Calculated properties

GGA-PBEsol gives tetragonal Cu1 Ga1 Zr4 (space group I422) a resistivity ρ at 300 K of 96.5 μΩ cm. GGA-PBEsol predicts that rhombohedral Ag6 F8 Sr1 (space group R-3) (uniaxial strain ε = -1.5% along [1-100]) has an atomic volume of 15.2 A^3/atom. GGA-PBEsol predicts that monoclinic Ca1 Mg3 N4 Sn1 (space group Cm) (remark: doubtful) has an average high-frequency dielectric constant of 6.528 and a mean long-wavelength refractive index of 2.555. r2SCAN meta-GGA predicts that tetragonal Li2 Mg1 Sn1 Te4 (space group I-4) has a softest optical mode frequency at q = 0 (negative if unstable) of 45.66 1/cm.